Computed values

- NbHfO4 (space group R-3m, no. 166), -3% equibiaxial strain in (0001): DFT-LDA mean density of states in a window of roughly ±0.2 eV centred on E_F 0.744 states/eV per atom
- CoBC (space group P-6m2), at 3 GPa: SCAN total magnetic moment per atom 0.6 Bohr magnetons per atom
- SnSc2BaO6 (space group R32, no. 155): PBE+U+D3(BJ)-ATM (remark: without LO-TO splitting) ω_max(Γ) 722 cm-1
- ZnN2O6 (space group Pa-3, no. 205), ε_biax = -4.5% in the (110) plane, all other strains zero: SevenNet-0 (machine-learned potential) strain energy per atom 16.13 meV/atom, average in-plane stress (tensile positive) -5.126 GPa
- In7AlN7As (space group Pm): PET-OMat-S (machine-learned potential) G_VRH 45.12 GPa, isotropic Young's modulus in the Voigt–Reuss–Hill (VRH) scheme 118.6 GPa, ν_VRH 0.315, Vickers hardness predicted by an empirical model 6.813 GPa, speed of sound (longitudinal, polycrystalline) 5.165 km/s, transverse sound velocity v_t of the polycrystalline aggregate 2.687 km/s
- SnNiCo2 (space group F-43m, no. 216): DFT-LDA total magnetic moment per atom 0.5 Bohr magnetons per atom
- Pd3Pt (space group Pm-3m), on the lattice of Fe3Pt: DFT (PBE) K_0 425 GPa
- PbNdZnTaO6 (space group F-43m), at 10 GPa: DFT (PBE) total magnetic moment per atom 0.3 Bohr magnetons per atom
- WC-type tungsten mononitride: MACE-MPA-0 (machine-learned potential) G_VRH 214.6 GPa, isotropic Young's modulus in the Voigt–Reuss–Hill (VRH) scheme 563.4 GPa, C11 801.6 GPa, C12 428.8 GPa, C13 266.1 GPa, C33 980.0 GPa; vs measured: WN (phase not stated): Young's modulus 390 GPa (single crystal)
- niobium monoarsenide (space group I41md, no. 109): DFT (PBEsol) heat of formation -0.8 eV atom⁻¹
- Ni3Mg4 (space group C2/m, no. 12), ε_biax = -4.5% in the (001) plane, all other strains zero: DFT (PBEsol) average nearest-neighbour interatomic distance 2.421 angstrom, minimum first-shell distance around Ni 2.305 angstrom, longest center-to-vertex distance in the Ni coordination polyhedron 2.641 angstrom
- In2Tl2IClBr2 (space group P4mm, no. 99): DFT (PBEsol) heat of formation -0.9 eV atom⁻¹
- NiPtSi (space group P63/mmc, no. 194), at a pressure of 2.5 GPa: WC electronic density of states at the Fermi level N(E_F) 0.527 states/eV per atom
- Al4GaP5 (space group Imm2, no. 44): WC volume per atom 21 Å³ per atom
- HgCa2Sb (space group Fm-3m, no. 225), +2% equibiaxial strain in (111): LAK calculated E_g 0.0 eV
- germanium(II) selenide, ultrathin sheet, +1% equibiaxial in-plane strain: DFT (PBEsol) ionization energy 4.5 eV
- Bi3SbTe6, ultrathin sheet, uniaxial strain ε_xx = -1.2%, x ∥ shortest lattice vector: HSE06@PBE calculated lowest direct bandgap 1.593 eV
- Co2CuIn (space group P3m1), on the lattice of Co2CuAl: DFT (PBEsol) mean density of states in a window of roughly ±0.2 eV centred on E_F 0.767 states/eV per atom, maximum spin magnetic moment on a single atom 1.613 μB
- NbGaSr3O7 (space group I4mm, no. 107): DFT (PBEsol) heat of formation -2.8 eV atom⁻¹
- NbTaC (space group P-3m1, no. 164), -1.5% equibiaxial strain in (11-20): DFT (PBE) (remark: doubtful) strain energy per atom 9.263 meV/atom
- Nb6TaN7 (space group R-3, no. 148), at a pressure of 6 GPa: DFT (PBEsol) volume per atom 10 Å³ per atom
- SnRu3YSi (space group P-6m2, no. 187): DFT (r2SCAN) (remark: doubtful: it includes the strain energy of another functional's geometry) heat of formation -0.4 eV atom⁻¹
- WTl2Cl6 (space group Fm-3m, no. 225): PET-OMAD-S (machine-learned potential) speed of sound (longitudinal, polycrystalline) 2.264 km/s, transverse sound velocity v_t of the polycrystalline aggregate 1.150 km/s, Debye temperature (elastic) 131.0 K
- BaCdTe2 (space group R-3m), at 6 GPa: PET-OMAD-S (machine-learned potential) volume per atom 30 Å³ per atom